First-principles data

Calculations on 1T-lithium titanium disulfide [P-3m1, No. 164] with r²SCAN yield a L* value of 56, an a* coordinate in CIELAB color space of -6, a CIELAB b* of -8 and a C* value in CIELAB color space of 10.